| Formula | Symmetry | Case | Theory | Result |
|---|---|---|---|---|
| Ba$_{3}$Hf$_{2}$O$_{7}$ | I4/mmm | $\mathrm{Ca_{Ba}}$ (9-fold site), 1-in-6 replacement | GGA-PBEsol | computed maximum gap around the Fermi energy 3.594 eV; computed energy of the lowest unoccupied state relative to the highest occupied state 3.594 eV |
| Cu4Si2SeS5 | Cm | - | PET-OMAD-S (machine-learned potential) | compression modulus 87 GPa |